Computed values

compound, case, theory, remark, thermochemical threshold energy at 0 K [eV]
gas-phase ion-pair formation e⁻ + benzotriazole → C6H4N3⁺ (SMILES c1ccc2c(c1)[N]N=N2) + H⁻ + e⁻, -, B2GP-PLYP-D3(BJ)//ωB97X-D3(BJ), not checked against measurements; a ground state's spin is unsure, 12.97
gas-phase dissociative electron attachment e⁻ + ZnCl(OMe) → ZnCl + OCH3⁻, -, CCSD(T)//ωB97X-D3(BJ), not checked against measurements, 2.14
dissociative ionization of gas-phase AsOCl by electron impact to give AsCl⁺ + O + 2e⁻, -, B2GP-PLYP-D3(BJ)//ωB97X-D3(BJ), not checked against measurements, 14.11
the gas-phase dissociative electron attachment e⁻ + AsMe2Ph → AsMePh + CH3⁻, -, r2SCAN-D4//ωB97X-D3(BJ), not checked against measurements, 2.51
reaction InH3(PH3)(g) + e⁻ → InH2(PH3)(g) + H⁻(g), -, B2GP-PLYP-D3(BJ)//ωB97X-D3(BJ), not checked against measurements, 2.52
dissociative electron capture by gaseous B(CF3)3 to form the B(CF3)2⁻ anion and neutral CF3, -, B2GP-PLYP-D3(BJ)//ωB97X-D3(BJ), not checked against measurements; a ground state's spin is unsure, 2.15
gas-phase DEA channel B(NH2) + e⁻ → B⁻ + NH2, -, PBE0-D3(BJ)//ωB97X-D3(BJ), not checked against measurements, 5.08
gas-phase dissociative electron attachment e⁻ + AlMe2Br → AlMe2⁻ + Br, -, r2SCAN-D4//ωB97X-D3(BJ), not checked against measurements, 3.81
reaction MoHCl3(g) + e⁻ → MoCl3(g) + H⁻(g), -, PBE0-D3(BJ)//ωB97X-D3(BJ), not checked against measurements, 1.73
gas-phase EI fragmentation (CF3)2C=CH2 + e⁻ → [CF3C(CF2)CH2]⁺ + F + 2e⁻, parent molecule: hexafluoroisobutene, ωB97M-V//ωB97X-D3(BJ), -, 12.94
the gas-phase dissociative ionization e⁻ + MoO2ClBr → MoOClBr + O⁺ + 2 e⁻, -, CCSD(T)//ωB97X-D3(BJ), not checked against measurements; a large triples correction, 19.66
the gas-phase dissociative electron attachment e⁻ + BH(OMe)2 → BH(OMe)⁻ + OCH3, -, r2SCAN-D4//ωB97X-D3(BJ), not checked against measurements, 5.53
gas-phase dissociative electron attachment e⁻ + MeCp → C6H6⁻ (SMILES CC1=CC=C[C]1) + H, parent molecule: methylcyclopentadienyl radical, PBE0-D3(BJ)//ωB97X-D3(BJ), not checked against measurements, 3.16
reaction TaCl4I(g) + e⁻ → TaCl4(g) + I⁻(g), -, r2SCAN-D4//ωB97X-D3(BJ), not checked against measurements, -0.73
the gas-phase dissociative ionization e⁻ + InMeCl2 → InMeCl + Cl⁺ + 2 e⁻, -, CCSD(T)//ωB97X-D3(BJ), not checked against measurements, 16.84
gas-phase dissociative ionization e⁻ + InPhCl2 → InCl2 + Ph⁺ + 2 e⁻, -, r2SCAN-D4//ωB97X-D3(BJ), not checked against measurements, 11.04